First-principles data

LDA predicts that Ti$_2$WN$_3$ (C2/m) has a near-Fermi-level density of states (DOS, window half-width ≈ 0.4 eV) of 0.471 states/eV per atom.
PBEsol predicts that a neutral In-on-Sc antisite in ordered Sc$_{0.5}$In$_{0.5}$N (R$\bar{3}$m) (+1.6% equibiaxial strain in (0001) ∥ cubic {111}, supercell size: 28 atoms) has an average nearest-neighbor outward relaxation at the defect site of 0.045 Å and a largest atomic shift in the host crystal of 0.051 Å.
r2SCAN+D3(BJ) predicts that a 2D slab of In$_6$Se$_5$S (Cm) (1L) has an ionization potential (IP) of 6.3 eV.
PBE gives a neutral missing Ti atom in WTiCAl (R3m) (cell size N$_{atoms}$ = 28) a near-Fermi-level density of states (DOS, window half-width ≈ 0.4 eV) of 0.466 states/eV per atom.
PBE gives a (11$\bar{2}$0)-oriented LiPt surface (P$\bar{6}$m2) (8.3 Å thick film) a mean nearest-neighbour (NN) spacing of 2.606 Å, a distance between the top and bottom atomic planes of the slab of 7.625 Å and a shortest interatomic distance of 2.524 Å.
PBEsol predicts that ZnHf$_2$N$_3$I (P4/mmm) (remark: doubtful) has a near-Fermi-level density of states (DOS, window half-width ≈ 0.4 eV) of 0.205 states/eV per atom.
r2SCAN gives a (11$\bar{2}$0)-oriented CaGa$_2$As$_2$ surface (R$\bar{3}$m) (4.0 Å thick film) (remark: doubtful: it includes the strain energy of another functional's geometry) a surface energy σ of 0.6 J/m^2.
PBE predicts that a (11$\bar{2}$0)-oriented ZnSiPAs surface (R3m) (9.7 Å thick film) has a surface energy σ of 0.4 J/m^2.